Computed values

r2SCAN+rVV10 gives Bi4 Pt1 (C2/c) a colour parameter L* of 81, a redness (a*) of 1, a colour coordinate b* of -3 and a C* of 3.

HSE06 hybrid DFT gives Co1 Na5 O4 (Pbca) a max. abs. magnetic moment per Co atom (within atomic spheres) of 2.84 Bohr magnetons and a max. abs. magnetic moment per O atom (within atomic spheres) of 0.21 Bohr magnetons.

r2SCAN meta-GGA gives Cu15 Pd2 Sr2 (R3̄m) a mean Bader effective charge Q_B of Sr of 1.35 e, a mean Bader effective charge Q_B of Pd of -0.39 e and a mean Bader effective charge Q_B of Cu of -0.13 e.

HSE06 hybrid DFT predicts that Ba2 Br1 H2 I1 O2 (P3m1) has a calculated smallest direct gap of 4.75 eV, a calculated fundamental gap including spin–orbit effects of 4.40 eV and a calculated smallest direct gap including spin–orbit coupling (SOC) of 4.40 eV.

r2SCAN meta-GGA gives Sb2 Sc1 (Pnma) an ε_2 at 3 eV excluding the intraband (Drude) term of 20 and an ε_2 at 5 eV excluding the intraband (Drude) term of 8.6.

r2SCAN meta-GGA gives Dy2 Tl1 (Pmmn) a ρλ along the worst axis of 47.8 ×10⁻¹⁶ Ω m² and a charge-current spin polarization P_j of 16 %.

r2SCAN+U predicts that CuSeO3 (Pbca) has a V_zz(Cu) of -18.3 ×10²¹ V/m², an EFG asymmetry parameter η at the Cu site of 0.49, a magnitude of the Cu quadrupole coupling constant of 97.4 MHz, a maximum copper nuclear quadrupole resonance (NQR) frequency of 50.6 MHz, a V_zz(Se) of -35.8 ×10²¹ V/m² and an EFG asymmetry parameter η at the Se site of 0.17.

r2SCAN + spin-orbit coupling gives Cd2 Mg1 O3 (P3̄m1) an electronic band gap at the r2SCAN+SOC level of 1.24 eV.